First-principles data

Task: estimate the r2SCAN meta-GGA result for ZnAl (space group P4/nmm).
Answer: unscreened plasma energy of free electrons 10.40 eV, least unscreened plasma energy over polarisations 9.02 eV, lowest plasmon 14.36 eV, plasmonic quality −ε1/ε2 at 633 nm 0.62, sunlight absorbed by an opaque piece 13 % and daylight through a 10 nm film 8 %

Q: What does HSE06 hybrid DFT give for Ca₂BaS₃ (space group P3̄m1)?
A: The theoretical band gap is 3.00 eV.

Task: estimate the HSE06 hybrid DFT result for AmMnSrRaO₆ (space group F4̄3m).
Answer: theoretical band gap 2.11 eV

Task: estimate the r2SCAN meta-GGA result for BiScO3 (space group C2/c).
Answer: elastic constant (C44) 58.0 GPa, elastic constant (C55) 65.3 GPa, elastic constant (C66) 60.7 GPa, elastic constant (C15) 8.0 GPa, elastic constant (C25) 5.7 GPa and elastic constant (C35) -0.7 GPa

Q: What does r2SCAN meta-GGA give for CuRh₃La₂P₄ (space group P4̄m2)?
A: The unscreened plasma energy of free electrons is 4.02 eV, the least unscreened plasma energy over polarisations is 2.17 eV, the lowest plasmon is 16.53 eV, the plasmonic quality −ε1/ε2 at 633 nm is 0.04, the sunlight absorbed by an opaque piece is 47 % and the daylight through a 10 nm film is 43 %.

Q: What does r2SCAN meta-GGA give for Sc2CoRu (space group P4/mmm)?
A: The magnetic moment is 0.00 μB/atom.

Task: estimate the r2SCAN meta-GGA result for CoZrB₄ (space group Pbam).
Answer: formation energy -0.64 eV/atom

Q: What does r2SCAN meta-GGA give for Al₃CuSc₂ (space group R3̄m)?
A: The resistivity times mean free path along worst axis is 12.0 ×10⁻¹⁶ Ω m².

Task: estimate the r2SCAN meta-GGA result for SnAg₆Sr₂ (space group P3̄m1).
Answer: shear modulus 8.7 GPa, Young's modulus 24.9 GPa, Poisson ratio 0.43, density 7.52 g/cm³, hydrostatic bulk modulus 56.2 GPa and universal anisotropy index 5.1

Task: estimate the r²SCAN+rVV10 result for NpAuNaSe₃ (space group Cmcm).
Answer: electron density of states mass 6.2 m_e, effective density of conduction states at 300 K 3.8e+20 per cm³, distance to the next conduction band of its spin 0.00 eV, distance to the conduction bottom of the other spin 0.83 eV, hole mass 0.95 m_e and hole density of states mass 1.5 m_e

Q: What does r2SCAN meta-GGA give for CuIr₄La₂P₃ (space group P4̄m2)?
A: The mean interband ε2 from 800 to 2500 nm is 20.

Task: estimate the r2SCAN meta-GGA result for Mn₁₃Y₁₀C₁₈ (space group I4̄3m) (remark: metallic, and in good metals electrons carry most of the heat).
Answer: bulk over shear modulus 1.44, longitudinal sound speed 6.89 km/s, transverse sound speed 4.13 km/s, mean sound speed 4.57 km/s, Debye temperature 582 K and minimum lattice thermal conductivity 1.5 W/(m K)

Task: estimate the r2SCAN meta-GGA result for ScY₃O₆ (space group Ia3̄).
Answer: bulk modulus 153 GPa

Q: What does r2SCAN meta-GGA give for AlNi₆Mn (space group P4/mmm)?
A: The interband ε2 (3 eV) is 13 and the interband ε2 (5 eV) is 6.8.

Task: estimate the r2SCAN meta-GGA result for Al₂GaAg₂ (space group P3̄m1).
Answer: states at the Fermi level 0.33 per eV per atom

Task: estimate the r2SCAN meta-GGA result for Al₈Ir₄Ti₃ (space group Fm3̄m).
Answer: bulk modulus 176 GPa